At the rev-vdW-DF2 level, neutral Sn on the Hg site (Sn_Hg) in HgSnSe₂ (No. 160) (28-atom simulation cell, with respect to the elemental phases) shows a defect formation enthalpy ΔH_f of -1.34 eV. According to DFT (PBEsol), the (001) face of NiTi₃ (No. 63) (8.2 Å thick film) has a density of electronic states g(E) within roughly 0.2 eV on either side of the Fermi level of 1.479 states/eV per atom. According to rev-vdW-DF2, La4PbGeI4 (C2/m) (remark: doubtful: the gap is so narrow that the bands may be crossed or inverted) has a calculated electronic band gap of 0.06 eV. According to DFT (PBEsol), a (10-10)-cut slab of SnSc₂MgO₆ (about 9 Å thick, orientation given in the ordered crystal's axes, with gallium in place of the outermost scandium) has an average nearest-neighbor distance ⟨d_NN⟩ of 1.991 Å, a vertical distance between the top and bottom atoms of 7.401 Å and a nearest-neighbor distance between a substituted site and the rest of the film of 1.782 Å. According to HSE06 hybrid DFT, Hf substituting for W (Hf_W) in tetragonal tungsten(VI) oxide (No. 130) (1/8 substitution) (remark: doubtful: the moment doesn't fit the electron count, so bands are partly filled on this k-mesh) has a calculated largest spacing between adjacent energy levels near the Fermi level of 1.105 eV, a calculated energy separation between the highest filled and lowest empty states of 0.000 eV, a total magnetic moment per cell of 0.999 μB and a maximum spin magnetic moment on a single atom of 0.147 μB. When undoped WO3 (phase not stated) is measured, the band gap is 2.8 eV (orthorhombic). At the GAM level, a (010)-cut slab of Zn₃ZrSc (about 13 Å thick, orientation given in the ordered crystal's axes, with lutetium in place of the outermost scandium) shows a density of electronic states g(E) within roughly 0.2 eV on either side of the Fermi level of 0.732 states/eV per atom. At the MACE-MPA-0 (machine-learned potential) level, Cu₅PtCo₃ (No. 42) shows a bulk modulus of 157 GPa. At the HISS level, the (11-20) face of Ni₃Ba (No. 166) (6.1 Å thick film) (remark: doubtful: it includes the strain energy of another functional's geometry) shows a γ_surf of 0.08 J/m^2.